Computed values

Calculations on trigonal CHfNNb [P3m1] with PBEsol yield a bulk modulus B of 290 GPa.